Relaxed structures from a DFT study of an extra O atom in amorphous W2N

They can include metastable forms, forms that only their symmetry keeps from distorting, and reference structures, such as a clean host or a free molecule. Many lattices were held, and may come from another functional. Learned potentials proposed many of the starting structures, and made any amorphous part.

A cell of the glass with one added O atom (36 N, 1 O and 72 W atoms), relaxed in r2SCAN:
109
Lattice="11.146 -0.1408 -0.1651 -0.1446 11.2553 0.0448 -0.1724 0.0462 11.4868" pbc="T T T"
N 10.16 7.042 -0.106
N 1.152 5.62 0.141
W 6.725 1.199 0.34
W 7.164 8.438 0.431
W 1.04 7.5 0.521
W 3.843 4.054 0.672
W 4.318 7.692 0.694
W 10.224 9.003 0.716
W 6.507 5.79 0.93
W 8.513 3.724 1.292
N 3.375 5.908 1.276
W 5.363 10.328 1.309
W 9.526 0.684 1.435
N 3.345 11.051 1.494
W 8.939 6.653 1.579
N 0.997 9.275 1.723
N 0.506 0.935 1.856
W 5.914 3.24 1.936
W 0.009 2.927 1.954
N 7.085 9.696 2.064
W 1.674 5.164 2.166
W 2.892 9.381 2.448
W 4.649 1.11 2.647
N 4.238 7.83 2.791
W 4.511 5.832 2.916
W 6.384 7.909 2.982
W 8.92 9.447 2.954
W 7.349 0.521 3.147
W 10.113 4.934 3.173
W 0.291 7.728 3.194
W 0.318 10.601 3.175
N 1.513 3.23 3.29
W 7.184 5.163 3.477
W 8.815 2.624 3.65
N 5.358 4.103 3.817
N 0.843 5.836 3.909
W 3.271 3.515 4.001
W 8.784 7.097 4.272
N 0.781 0.907 4.448
N 3.209 9.998 4.364
N 4.147 1.704 4.484
W 6.189 2.414 4.734
N 5.856 8.971 4.66
W 5.026 10.728 4.786
W 10.058 0.186 4.943
W 2.593 6.123 4.879
N 10.052 3.85 5.036
W 0.446 2.765 5.09
W 1.764 8.781 5.068
W 7.648 9.815 5.212
W 10.416 8.83 5.527
W 2.161 0.016 5.583
W 10.965 5.882 5.568
W 6.334 7.19 5.685
W 8.288 4.569 5.847
W 5.193 4.825 5.802
N 3.003 7.683 6.083
W 8.257 1.548 6.234
W 3.951 2.063 6.525
N 3.921 11.168 6.578
W 2.293 4.273 6.653
W 8.685 7.212 6.898
N 5.322 8.357 6.994
W 6.04 0.075 7.179
N 9.739 5.397 7.2
N 0.733 3.091 7.261
W 6.402 2.942 7.386
W 4.122 6.727 7.452
W 1.526 7.208 7.49
W 0.657 10.209 7.5
N 10.048 8.681 7.601
W 8.666 10.241 7.614
W 10.507 1.646 7.709
W 6.732 5.576 8.132
W 8.807 3.653 8.326
W 0.33 4.965 8.338
N 2.101 9.271 8.351
W 3.229 0.084 8.479
W 4.233 4.166 8.495
W 6.432 8.321 8.479
N 10.523 11.06 8.456
N 6.927 10.369 8.75
W 2.111 2.341 8.928
N 8.088 6.964 8.938
W 7.691 1.121 9.136
O 0.282 7.028 9.163
W 5.027 1.798 9.323
W 3.525 8.566 9.371
W 9.704 8.088 9.513
N 0.145 2.249 9.84
N 10.11 4.419 9.848
W 2.232 6.135 9.839
W 5.193 6.201 10.121
W 5.333 10.379 10.11
N 2.064 0.318 10.165
W 9.618 10.789 10.216
W 6.681 3.706 10.268
N 3.67 4.86 10.304
W 8.579 5.533 10.487
N 5.493 8.259 10.487
W 9.419 2.533 10.698
N 8.513 9.147 10.794
N 2.43 7.994 10.888
N 8.359 0.654 11.118
N 2.376 2.753 11.11
W 0.704 3.854 11.093
N 5.1 2.656 11.338
W 0.651 0.974 11.357
W 3.574 1.144 11.426

A cell of the glass with one added O atom (36 N, 1 O and 72 W atoms), relaxed in r2SCAN:
109
Lattice="11.2979 0.0015 0.185 0.0006 11.2636 0.0506 0.1836 0.0491 11.0177" pbc="T T T"
W 3.214 0.753 0.212
N 3.505 10.022 0.153
N 7.23 0.582 0.537
W 6.751 9.826 0.526
N 7.135 7.834 0.591
N 7.158 3.137 0.725
W 10.591 4.291 0.676
N 1.956 8.058 0.665
W 3.422 5.384 0.924
W 10.795 1.302 1.145
N 1.249 5.191 1.055
W 8.58 6.51 1.093
W 0.218 7.064 1.1
W 1.471 9.916 1.216
W 5.713 1.571 1.533
W 1.626 3.149 1.499
W 5.884 4.561 1.523
N 8.462 9.865 1.684
W 5.563 7.389 1.754
W 4.446 9.918 2.013
N 10.931 10.673 2.023
W 8.141 0.518 2.316
W 8.366 3.968 2.269
W 2.898 7.747 2.544
N 0.736 1.667 2.632
W 10.113 8.877 2.555
N 9.302 2.051 2.737
W 3.068 0.822 2.789
W 3.839 3.313 2.926
N 8.616 7.54 3.065
W 1.689 5.345 3.169
W 10.153 5.945 3.277
N 6.749 1.608 3.446
W 10.64 3.325 3.513
W 7.216 6.16 3.598
W 7.518 9.342 3.575
W 0.506 11.026 3.583
W 4.499 5.748 3.653
W 5.438 0.158 3.917
W 0.717 7.995 4.09
N 8.733 11.015 4.27
W 6.126 3.303 4.418
W 1.465 2.599 4.488
W 5.118 8.358 4.453
W 2.791 9.808 4.474
N 2.125 0.616 4.717
W 8.435 1.841 4.671
W 8.582 4.54 5.182
W 9.419 7.497 5.162
N 6.354 9.959 5.168
W 0.284 5.16 5.344
W 2.826 6.953 5.383
N 0.799 9.754 5.363
W 10.014 10.021 5.411
W 3.252 4.3 5.458
W 3.744 1.633 5.591
N 7.654 6.583 5.913
W 5.681 5.923 6.071
W 10.559 2.633 6.244
N 6.753 4.127 6.263
W 0.775 0.481 6.418
W 7.183 8.538 6.449
W 4.626 10.445 6.361
N 8.8 1.384 6.543
N 8.745 9.945 7.043
N 9.449 4.265 7.089
W 1.982 9.234 7.088
N 5.013 1.178 7.213
W 5.16 3.354 7.239
N 2.71 7.32 7.408
W 8.011 2.931 7.534
W 1.606 3.308 7.458
W 9.163 6.242 7.523
W 0.746 6.58 7.527
W 4.678 7.837 7.56
N 5.841 9.546 7.724
W 9.499 0.21 8.036
W 3.383 5.398 7.954
W 10.155 8.619 8.025
W 3.165 0.79 8.146
N 1.191 1.292 8.184
N 7.523 5.768 8.654
W 10.498 3.968 8.833
W 7.579 9.864 8.797
N 7.927 1.32 8.928
N 6.545 3.461 8.932
N 2.37 10.021 8.877
W 5.867 1.462 9.044
W 4.442 10.022 9.185
W 0.447 10.645 9.225
W 5.624 5.449 9.265
N 5.606 7.423 9.435
W 7.732 7.569 9.666
W 1.265 8.237 9.724
W 3.637 3.238 9.777
W 1.539 5.131 9.933
N 6.13 10.795 9.903
W 1.25 2.216 9.962
N 3.108 6.397 9.983
W 10.377 6.523 9.978
O 10.016 0.108 10.272
W 8.074 4.555 10.283
N 10.554 2.636 10.487
W 8.645 1.996 10.71
N 4.974 1.891 10.752
N 4.939 4.463 10.824
W 4.036 7.998 10.763
W 9.927 9.197 10.769
N 1.286 0.376 10.932

A cell of the glass with one added O atom (36 N, 1 O and 72 W atoms), relaxed in r2SCAN:
109
Lattice="11.2979 0.0015 0.185 0.0006 11.2636 0.0506 0.1836 0.0491 11.0177" pbc="T T T"
W 3.053 0.758 0.098
N 3.486 10.035 0.165
N 7.11 7.854 0.515
W 6.722 9.841 0.536
N 7.224 0.568 0.589
N 7.196 3.184 0.685
W 10.599 4.38 0.695
N 1.998 8.024 0.673
W 3.474 5.376 0.924
W 10.965 1.179 1.121
N 1.3 5.185 1.05
W 8.497 6.494 1.087
W 0.234 7.096 1.133
W 1.554 9.895 1.293
W 1.686 3.107 1.373
W 5.751 1.637 1.578
W 5.93 4.543 1.55
N 8.456 9.86 1.68
W 5.576 7.39 1.757
W 4.436 9.947 2
N 11.006 10.624 2.035
W 8.149 0.561 2.332
W 8.372 3.922 2.306
W 2.915 7.754 2.553
W 10.112 8.869 2.588
W 2.947 0.887 2.728
N 0.841 1.691 2.652
N 9.437 1.963 2.745
W 3.878 3.294 2.93
N 8.57 7.532 3.044
W 1.755 5.354 3.101
W 10.101 5.936 3.197
W 10.698 3.334 3.423
W 7.412 9.286 3.517
W 7.174 6.158 3.626
W 0.51 11.055 3.604
N 6.978 1.532 3.744
W 4.496 5.75 3.652
W 5.445 0.215 3.908
W 0.704 7.988 4.093
N 8.698 10.849 4.184
W 6.162 3.24 4.29
W 1.474 2.652 4.517
W 5.071 8.333 4.489
W 2.773 9.803 4.453
N 2.11 0.642 4.73
W 9.017 1.462 4.835
W 9.339 7.431 5.118
W 8.527 4.481 5.188
W 0.21 5.411 5.175
N 6.334 9.932 5.156
N 0.794 9.742 5.338
W 3.295 4.297 5.43
W 2.776 6.928 5.441
W 10.02 9.994 5.428
W 3.78 1.563 5.545
N 7.653 6.49 5.921
W 5.687 5.83 6.088
N 6.765 3.886 6.209
W 10.659 3.041 6.27
W 0.737 0.44 6.375
W 7.118 8.487 6.433
W 4.627 10.42 6.36
O 7.897 1.286 6.459
N 8.607 9.867 6.957
W 1.91 9.228 7.066
N 4.943 1.162 7.244
N 10.825 4.932 7.25
W 5.101 3.334 7.276
W 9.466 0.506 7.461
W 1.934 3.167 7.473
W 9.127 6.054 7.522
N 2.647 7.29 7.476
W 4.657 7.859 7.558
W 7.99 2.977 7.674
W 0.7 6.509 7.691
N 5.86 9.576 7.752
N 9.949 2.346 8.004
W 3.388 5.379 7.964
W 10.14 8.699 7.956
W 3.056 0.727 8.181
N 1.038 1.217 8.165
N 7.463 5.834 8.642
W 7.646 9.988 8.768
N 2.297 10.039 8.864
N 7.881 1.293 9.031
N 6.53 3.549 8.958
W 10.458 3.981 9.032
W 5.838 1.482 9.074
N 9.796 10.45 9.139
W 4.438 10.014 9.199
W 5.575 5.484 9.306
N 5.614 7.47 9.411
W 0.461 10.772 9.489
W 7.748 7.643 9.575
W 3.663 3.224 9.82
W 1.31 8.352 9.789
W 1.147 2.243 9.904
N 6.121 10.805 9.917
W 1.592 5.103 9.953
N 3.206 6.343 9.999
W 10.376 6.701 10.054
W 8.107 4.64 10.234
W 8.594 1.999 10.713
N 10.485 2.569 10.693
W 4.054 7.982 10.746
N 4.959 1.778 10.813
W 9.857 9.173 10.828
N 4.974 4.404 10.856

A cell of the glass with one added O atom (36 N, 1 O and 72 W atoms), relaxed in r2SCAN:
109
Lattice="11.2979 0.0015 0.185 0.0006 11.2636 0.0506 0.1836 0.0491 11.0177" pbc="T T T"
W 3.254 0.767 0.221
N 3.48 10.037 0.197
N 7.285 0.605 0.506
N 7.112 7.829 0.617
W 6.738 9.85 0.58
W 10.623 4.277 0.692
N 1.934 8.101 0.734
N 7.189 3.154 0.785
W 3.442 5.408 0.985
W 10.746 1.411 1.103
N 1.257 5.204 1.118
W 8.55 6.468 1.18
W 0.239 7.055 1.186
W 1.469 9.976 1.242
W 5.728 1.545 1.539
W 1.642 3.171 1.529
W 5.913 4.583 1.569
N 8.512 9.79 1.66
W 5.566 7.393 1.803
W 4.446 9.936 2.051
O 10.92 10.702 2.123
W 8.047 0.395 2.35
W 8.379 3.978 2.314
N 0.84 1.611 2.639
N 9.295 1.97 2.617
W 2.886 7.759 2.609
W 10.122 8.843 2.637
W 3.043 0.866 2.803
W 3.84 3.321 2.957
N 8.658 7.516 3.136
W 1.679 5.326 3.248
N 6.709 1.625 3.419
W 10.171 5.905 3.374
W 10.658 3.251 3.484
W 7.545 9.305 3.622
W 0.673 10.987 3.633
W 4.51 5.75 3.708
W 7.217 6.173 3.664
W 5.468 0.122 3.961
W 0.744 7.974 4.185
N 8.789 10.974 4.246
W 6.137 3.328 4.376
W 8.458 1.919 4.542
W 1.483 2.639 4.545
W 5.127 8.33 4.502
W 2.846 9.818 4.575
N 2.134 0.675 4.782
W 8.541 4.51 5.206
W 9.409 7.49 5.239
N 6.377 9.946 5.207
W 2.833 6.955 5.444
N 0.843 9.778 5.432
W 10.027 10.042 5.392
W 3.285 4.283 5.504
W 0.244 5.141 5.459
W 3.805 1.608 5.596
N 7.648 6.568 5.988
W 5.694 5.87 6.129
W 10.524 2.595 6.235
N 6.791 4.04 6.296
N 8.616 1.476 6.427
W 4.684 10.448 6.429
W 0.752 0.474 6.499
W 7.146 8.512 6.488
N 9.608 4.294 7.015
N 8.69 9.903 7.009
W 1.979 9.223 7.134
N 5.06 1.173 7.235
W 5.183 3.343 7.275
W 1.645 3.319 7.516
N 2.726 7.316 7.472
W 9.136 6.188 7.571
W 0.758 6.625 7.593
W 4.684 7.845 7.622
W 9.608 0.293 7.708
W 8.1 2.973 7.712
N 5.874 9.545 7.807
W 3.383 5.401 7.994
W 10.134 8.62 8.044
W 3.22 0.824 8.207
N 1.242 1.297 8.237
N 7.512 5.776 8.7
W 10.575 3.98 8.834
W 7.633 9.9 8.815
N 8.046 1.285 8.928
N 2.309 10.081 8.921
N 6.579 3.481 8.99
W 5.928 1.467 9.078
W 4.439 10.038 9.246
W 5.627 5.47 9.302
N 9.707 10.286 9.362
W 0.387 10.786 9.403
N 5.599 7.439 9.502
W 7.719 7.58 9.694
W 3.685 3.272 9.811
W 1.234 8.353 9.796
N 6.15 10.8 9.925
W 1.32 2.269 10.004
W 1.556 5.156 9.996
W 10.396 6.535 10.027
N 3.117 6.413 10.052
W 8.102 4.606 10.34
N 10.577 2.626 10.43
W 8.647 2.046 10.662
N 4.999 1.936 10.764
W 4.013 8.011 10.809
N 4.96 4.498 10.876
W 9.874 8.984 10.895
N 1.261 0.434 11

A cell of the glass with one added O atom (36 N, 1 O and 72 W atoms), relaxed in r2SCAN:
109
Lattice="11.2979 0.0015 0.185 0.0006 11.2636 0.0506 0.1836 0.0491 11.0177" pbc="T T T"
W 3.142 0.796 0.188
N 3.545 10.05 0.174
N 7.191 0.541 0.562
N 7.154 7.813 0.616
W 6.759 9.823 0.584
N 7.245 3.19 0.747
N 2.02 8.019 0.67
W 10.63 4.345 0.756
W 3.454 5.327 0.936
N 1.302 5.131 1.057
W 8.646 6.52 1.144
W 0.313 6.981 1.153
W 1.726 9.894 1.31
W 1.674 3.023 1.362
W 5.927 4.528 1.511
W 10.65 1.239 1.562
W 5.68 1.522 1.569
N 8.526 9.815 1.682
W 5.59 7.37 1.759
N 11.191 10.598 1.91
W 4.511 9.923 2.031
W 8.402 4.02 2.321
W 8.15 0.431 2.354
W 2.928 7.727 2.57
W 10.188 8.871 2.586
W 3.054 0.892 2.776
N 0.802 1.708 2.761
N 9.26 2.107 2.782
W 3.846 3.316 2.95
N 8.646 7.552 3.089
W 1.707 5.33 3.2
W 10.182 5.982 3.327
N 6.705 1.604 3.404
W 10.693 3.383 3.522
W 4.527 5.738 3.64
W 7.212 6.187 3.604
W 7.574 9.323 3.616
W 0.573 11.051 3.608
W 5.456 0.117 3.955
W 0.763 8.004 4.138
N 8.733 11.006 4.284
W 6.097 3.338 4.384
W 5.13 8.342 4.466
W 2.839 9.819 4.507
W 8.355 1.933 4.614
W 1.491 2.629 4.567
N 2.147 0.627 4.763
W 8.514 4.547 5.12
W 9.435 7.573 5.194
N 6.365 9.964 5.19
W 0.263 5.178 5.411
W 2.869 6.929 5.403
N 0.852 9.765 5.375
W 10.043 10.064 5.378
W 3.292 4.281 5.482
W 3.789 1.578 5.631
N 7.666 6.592 5.911
W 5.685 5.92 6.079
W 10.543 2.602 6.245
N 6.724 4.144 6.271
W 7.158 8.536 6.44
W 4.666 10.435 6.419
W 0.767 0.516 6.487
N 8.627 1.504 6.483
N 9.532 4.382 6.872
N 8.717 9.952 7.015
W 1.95 9.209 7.09
N 5.045 1.155 7.288
W 5.198 3.311 7.274
N 2.766 7.308 7.421
W 1.727 3.25 7.534
W 9.18 6.326 7.482
W 0.8 6.668 7.518
W 8.051 3.074 7.56
W 4.706 7.841 7.607
W 9.548 0.311 7.787
N 5.896 9.532 7.782
W 3.446 5.383 7.988
W 10.223 8.72 8.008
W 3.181 0.785 8.257
N 1.236 1.326 8.26
W 10.636 4.199 8.533
N 7.579 5.751 8.649
W 7.653 9.828 8.812
N 6.619 3.48 8.949
N 2.334 10.068 8.865
N 8.181 1.441 8.997
W 6.007 1.478 9.086
W 4.488 10.03 9.247
W 5.675 5.395 9.34
W 0.432 10.825 9.271
N 5.66 7.383 9.445
N 9.722 10.273 9.416
W 7.763 7.529 9.691
W 3.596 3.19 9.807
W 1.272 8.436 9.838
W 1.575 5.148 9.921
N 6.213 10.774 9.908
N 3.228 6.326 9.996
W 10.476 6.598 9.957
W 0.888 2.405 10.073
N 10.065 3.274 10.189
W 8.352 4.568 10.199
O 10.742 0.897 10.632
N 5.014 1.816 10.738
N 4.951 4.348 10.849
W 4.079 7.958 10.763
W 9.971 8.93 10.891
W 8.679 1.968 10.961

A cell of the glass after its guest was taken out (36 N and 72 W atoms), relaxed in r2SCAN:
108
Lattice="11.2979 0.0015 0.185 0.0006 11.2636 0.0506 0.1836 0.0491 11.0177" pbc="T T T"
W 3.125 0.793 0.168
N 3.535 10.036 0.174
N 7.163 0.532 0.553
N 7.144 7.811 0.612
W 6.738 9.815 0.583
N 7.283 3.179 0.734
N 2.023 8.01 0.684
W 10.615 4.406 0.774
W 3.459 5.322 0.935
N 1.314 5.124 1.063
W 8.64 6.529 1.144
W 0.31 6.988 1.17
W 1.641 3.009 1.296
W 1.72 9.889 1.317
W 10.694 1.177 1.448
W 5.929 4.523 1.503
W 5.666 1.509 1.577
N 8.521 9.794 1.682
W 5.587 7.365 1.762
W 4.49 9.923 2.038
N 11.182 10.57 1.957
W 8.134 0.408 2.332
W 8.4 4.022 2.294
W 2.928 7.717 2.583
W 10.19 8.847 2.608
N 0.82 1.679 2.716
N 9.263 2.076 2.66
W 3.03 0.902 2.756
W 3.845 3.32 2.943
N 8.648 7.548 3.111
W 1.699 5.305 3.202
W 10.176 5.964 3.347
N 6.715 1.594 3.409
W 10.679 3.333 3.466
W 4.527 5.732 3.647
W 7.211 6.183 3.602
W 7.582 9.323 3.622
W 0.576 11.052 3.629
W 5.454 0.112 3.948
W 0.764 7.997 4.151
N 8.785 11.006 4.259
W 6.111 3.327 4.373
W 1.483 2.625 4.537
W 5.136 8.346 4.474
W 2.837 9.814 4.511
W 8.407 1.931 4.573
N 2.155 0.636 4.753
W 8.513 4.533 5.098
W 9.441 7.585 5.206
N 6.378 9.973 5.193
W 0.235 5.173 5.43
W 2.86 6.921 5.413
N 0.855 9.774 5.411
W 10.051 10.073 5.412
W 3.282 4.276 5.486
W 3.789 1.585 5.632
N 7.666 6.605 5.919
W 5.69 5.92 6.077
W 10.564 2.606 6.223
N 6.736 4.143 6.262
W 7.165 8.543 6.45
W 4.678 10.433 6.424
W 0.78 0.531 6.495
N 8.656 1.508 6.463
N 9.567 4.403 6.835
N 8.747 9.977 7.048
W 1.962 9.221 7.117
N 5.051 1.167 7.28
W 5.202 3.323 7.271
N 2.77 7.309 7.427
W 8.062 3.076 7.54
W 1.733 3.257 7.546
W 9.181 6.342 7.482
W 0.803 6.683 7.549
W 4.714 7.836 7.615
W 9.589 0.357 7.829
N 5.905 9.533 7.791
W 3.449 5.381 7.992
W 10.227 8.736 8.064
W 3.187 0.775 8.242
N 1.254 1.35 8.274
W 10.623 4.23 8.536
N 7.588 5.76 8.655
W 7.659 9.854 8.811
N 6.624 3.477 8.938
N 2.32 10.088 8.889
N 8.164 1.44 8.992
W 5.997 1.48 9.077
W 4.482 10.02 9.248
W 5.683 5.391 9.337
W 0.45 10.927 9.339
N 5.662 7.381 9.453
N 9.738 10.352 9.48
W 7.773 7.546 9.693
W 3.572 3.184 9.824
W 1.588 5.129 9.934
W 1.272 8.449 9.866
N 6.201 10.777 9.906
N 3.211 6.331 9.999
W 10.473 6.617 9.97
W 0.65 2.327 10.055
N 10.053 3.266 10.196
W 8.366 4.554 10.177
N 5.003 1.797 10.739
N 4.946 4.34 10.836
W 4.082 7.95 10.768
W 8.663 1.915 10.923
W 9.983 8.969 10.913

A cell of the glass with one added O atom (36 N, 1 O and 72 W atoms), relaxed in r2SCAN:
109
Lattice="11.3429 0.0958 0.1849 0.0939 11.2047 -0.1757 0.1806 -0.1729 11.2109" pbc="T T T"
N 9.08 7.512 0.095
W 5.399 9.289 0.054
W 8.433 10.743 0.16
W 10.553 6.102 0.289
W 7.612 6.136 0.421
W 11.088 0.295 0.52
W 10.352 3.007 0.55
W 0.736 8.769 0.475
W 1.792 2.02 0.611
W 2.149 6.357 0.587
W 3.597 3.949 0.795
W 4.936 6.565 0.861
N 10.261 9.67 0.956
W 4.764 1.254 1.241
N 7.224 9.479 1.246
N 4.06 10.539 1.487
W 7.651 1.846 1.627
W 3.352 8.574 1.849
N 9.149 0.52 1.85
W 0.955 4.358 1.867
W 8.842 8.289 1.892
N 1.589 7.786 2.045
N 9.333 2.968 2.317
W 9.197 5.05 2.283
W 2.095 11.131 2.291
W 6.087 4.429 2.591
W 6.36 8.14 2.674
W 11.274 6.954 2.786
W 10.52 10.493 2.823
W 7.644 10.799 2.826
W 0.069 2.196 2.937
N 5.252 6.308 2.898
W 3.046 2.623 3.026
W 3.316 5.417 3.053
N 10.076 8.446 3.485
N 1.223 5.64 3.567
N 0.796 10.118 3.625
W 4.671 10.177 3.604
W 5.648 1.647 3.674
N 7.793 5.169 3.756
N 1.748 1.339 3.95
W 8.187 3.1 4.09
W 8.898 6.874 4.325
N 9.138 10.882 4.259
N 6.352 11.157 4.273
N 6.187 3.42 4.435
N 2.741 4.013 4.525
W 4.241 7.379 4.538
W 10.905 4.929 4.618
N 5.75 8.708 4.61
W 2.168 9.448 4.65
N 10.369 2.979 4.754
N 2.402 7.596 5.207
W 3.143 0.545 5.343
W 1.084 2.846 5.353
W 9.86 1.176 5.501
W 4.446 3.604 5.462
W 6.762 5.124 5.492
W 9.079 9.262 5.456
W 2.252 5.625 5.703
N 8.063 1.98 5.776
N 10.071 7.443 5.842
W 6.683 7.661 6.07
W 5.782 10.514 6.225
N 0.267 1.287 6.33
N 3.023 2.363 6.341
N 9.982 4.972 6.441
N 7.776 10.427 6.424
N 10.478 10.253 6.739
W 8.585 3.548 6.91
W 1.121 10.783 6.898
W 4.601 6.007 6.99
W 4.75 1.55 7.232
N 1.056 6.651 7.186
W 2.512 8.156 7.206
W 8.85 6.497 7.261
W 11.036 8.356 7.258
W 0.249 4.687 7.368
W 7.686 1.011 7.583
W 2.941 3.668 7.879
W 10.542 2.121 8.073
W 7.751 9.298 8.063
W 3.443 10.732 8.15
W 6.114 3.681 8.187
N 7.828 4.919 8.194
W 5.145 8.695 8.209
N 0.983 3.05 8.407
W 10.165 10.844 8.835
N 4.657 6.85 8.881
W 6.687 6.384 8.969
W 1.386 1.22 9.349
W 1.153 6.763 9.257
W 1.146 9.537 9.283
W 9.821 7.616 9.395
W 5.965 0.289 9.615
N 6.44 9.572 9.557
W 4.106 5.123 9.723
O 8.933 9.4 9.736
W 3.868 2.11 9.776
W 8.835 4.471 9.818
W 8.292 1.801 10.026
N 10.362 1.441 10.109
W 3.354 7.979 10.126
W 1.416 4.125 10.165
N 10.742 4.231 10.372
N 6.51 7.301 10.792
W 3.047 10.644 10.873
W 6.23 3.694 10.994
N 6.517 1.678 11.21

A cell of the glass after its guest was taken out (36 N and 72 W atoms), relaxed in r2SCAN:
108
Lattice="11.3429 0.0958 0.1849 0.0939 11.2047 -0.1757 0.1806 -0.1729 11.2109" pbc="T T T"
W 5.416 9.281 0.097
W 10.526 6.257 0.292
W 0.75 8.776 0.439
W 10.908 0.283 0.474
W 7.569 6.11 0.474
W 1.786 1.997 0.599
W 10.355 3.025 0.56
W 2.138 6.362 0.568
W 3.588 3.945 0.816
W 4.905 6.554 0.887
N 10.263 9.614 0.915
N 8.83 0.404 1.347
W 4.798 1.207 1.3
N 7.15 9.411 1.326
N 4.079 10.499 1.519
W 7.568 1.939 1.67
W 0.942 4.332 1.857
W 8.79 8.219 1.925
W 3.34 8.547 1.874
N 1.553 7.801 2.051
N 9.334 2.874 2.329
W 9.178 5.023 2.271
W 2.086 11.125 2.28
W 6.069 4.404 2.66
W 10.49 10.541 2.744
W 7.57 10.815 2.723
W 11.238 6.96 2.751
W 6.36 8.103 2.802
N 5.24 6.305 2.93
W 3.04 2.6 3.049
W 11.366 2.207 3.054
W 3.284 5.412 3.069
N 10.059 8.43 3.478
N 1.18 5.616 3.558
N 0.735 10.104 3.559
W 4.657 10.157 3.64
W 5.616 1.625 3.744
N 7.8 5.126 3.78
N 1.732 1.315 3.962
W 8.213 3.065 4.101
N 9.118 10.944 4.15
N 6.382 11.133 4.277
W 8.888 6.844 4.366
N 6.22 3.396 4.487
N 2.736 4.013 4.527
W 10.889 4.876 4.585
W 4.221 7.372 4.575
W 2.107 9.427 4.616
N 5.703 8.727 4.712
N 10.417 2.888 4.771
N 2.37 7.593 5.201
W 3.14 0.533 5.353
W 1.111 2.86 5.351
W 9.045 9.291 5.356
W 4.453 3.625 5.466
W 6.769 5.115 5.532
W 9.891 1.115 5.607
W 2.246 5.634 5.714
N 8.114 2.01 5.81
N 10.04 7.507 5.839
W 6.7 7.665 6.117
W 5.834 10.502 6.255
N 0.31 1.336 6.399
N 3.054 2.359 6.353
N 9.99 5.043 6.423
N 7.836 10.464 6.438
N 10.483 10.366 6.63
W 1.193 10.792 6.871
W 8.653 3.58 6.956
W 4.609 6.033 7.018
N 1.025 6.686 7.142
W 4.786 1.541 7.237
W 2.552 8.141 7.223
W 11.067 8.477 7.159
W 8.867 6.603 7.318
W 0.247 4.685 7.369
W 7.698 1.044 7.592
W 2.957 3.669 7.886
W 10.556 2.18 8.121
W 7.91 9.348 8.105
W 3.533 10.71 8.13
W 6.138 3.712 8.187
N 7.884 4.97 8.202
N 1.01 3.076 8.442
W 5.305 8.729 8.39
W 10.098 10.902 8.792
N 4.639 6.86 8.902
W 6.672 6.368 8.979
W 1.182 6.784 9.207
W 1.168 9.588 9.248
W 1.454 1.238 9.343
W 10.04 7.956 9.429
W 6.003 0.278 9.587
W 4.108 5.111 9.737
N 6.761 9.608 9.733
W 3.887 2.085 9.791
W 8.819 4.481 9.867
W 8.23 1.911 9.998
W 3.366 8.015 10.123
N 10.231 1.449 10.155
W 1.374 4.182 10.188
N 10.712 4.318 10.384
N 6.449 7.241 10.832
W 8.732 9.764 10.885
W 3.088 10.633 10.873
W 6.195 3.675 11.051
N 6.556 1.587 11.196
N 9.082 7.48 11.175

A cell of the glass after its guest was taken out (36 N and 72 W atoms), relaxed in r2SCAN:
108
Lattice="11.3429 0.0958 0.1849 0.0939 11.2047 -0.1757 0.1806 -0.1729 11.2109" pbc="T T T"
W 7.546 10.952 -0.013
W 5.388 9.232 0.131
W 10.543 6.118 0.283
W 7.579 6.078 0.443
W 11.054 0.272 0.525
W 10.357 3.009 0.532
W 0.795 8.747 0.472
W 1.79 1.965 0.625
W 2.159 6.313 0.583
W 3.631 3.911 0.814
W 4.972 6.496 0.877
N 10.408 9.597 1.027
W 4.821 1.095 1.276
N 7.28 9.343 1.283
N 4.04 10.442 1.54
N 8.9 0.387 1.589
W 7.622 1.956 1.672
W 8.91 8.204 1.809
W 0.98 4.313 1.857
W 3.338 8.487 1.923
N 1.56 7.751 2.063
N 9.368 2.902 2.33
W 9.205 5.028 2.267
W 2.109 11.099 2.292
W 6.138 4.447 2.638
W 11.253 6.888 2.767
W 6.448 8.146 2.779
W 10.48 10.527 2.783
W 7.585 10.735 2.793
N 5.254 6.328 2.909
W 3.113 2.566 3.041
W 11.385 2.228 3.067
W 3.334 5.407 3.066
N 10.113 8.425 3.437
N 1.225 5.599 3.572
N 0.747 10.111 3.573
W 4.685 10.219 3.611
W 5.706 1.657 3.691
N 7.813 5.192 3.777
N 1.747 1.319 3.938
W 8.25 3.127 4.109
N 9.101 10.907 4.195
W 8.909 6.89 4.325
N 6.37 11.154 4.311
N 6.247 3.438 4.469
N 2.774 4.006 4.506
W 4.207 7.432 4.516
W 10.914 4.891 4.623
N 5.717 8.741 4.692
W 2.106 9.441 4.656
N 10.42 2.917 4.76
N 2.387 7.601 5.231
W 3.122 0.519 5.334
W 1.126 2.849 5.334
W 4.48 3.627 5.449
W 9.057 9.28 5.399
W 6.783 5.149 5.533
W 9.873 1.121 5.556
W 2.24 5.631 5.695
N 8.107 2.016 5.776
N 10.033 7.503 5.848
W 6.668 7.686 6.141
N 0.296 1.314 6.335
N 3.043 2.375 6.313
W 5.773 10.514 6.277
N 9.974 5.058 6.441
N 7.768 10.358 6.449
N 10.466 10.359 6.662
W 8.637 3.578 6.945
W 1.142 10.802 6.879
W 4.604 6.03 7.01
W 4.739 1.562 7.206
N 1.022 6.664 7.174
W 11.078 8.459 7.181
W 8.866 6.638 7.341
W 2.541 8.112 7.252
W 0.241 4.674 7.357
W 7.686 1.033 7.53
W 2.952 3.68 7.861
W 10.568 2.13 8.074
W 3.44 10.692 8.097
W 6.135 3.698 8.178
N 7.871 4.987 8.187
W 7.908 9.4 8.195
N 1.008 3.05 8.401
W 5.243 8.763 8.422
W 10.085 10.839 8.769
N 4.625 6.864 8.888
W 6.661 6.389 8.975
W 1.119 6.795 9.247
W 1.149 9.564 9.285
W 1.35 1.208 9.368
W 5.886 0.404 9.451
W 9.976 8.018 9.456
W 4.104 5.101 9.716
N 6.627 9.702 9.706
W 3.817 2.099 9.789
W 8.819 4.44 9.826
W 8.322 1.88 9.917
N 10.338 1.369 10.139
W 1.397 4.139 10.163
W 3.358 7.97 10.151
N 10.728 4.259 10.323
N 6.485 7.263 10.805
W 3.099 10.621 10.848
W 6.222 3.621 10.999
N 9.197 7.305 11.129
N 6.587 1.473 11.183
